BSE on r²SCAN gives MgBe₂As₂ [P3̄m1] a Be K-edge linear dichroism of 2.35 Mb and a Bethe-Salpeter exciton binding energy Eb of the first Be 1s absorption peak of -0.9 eV.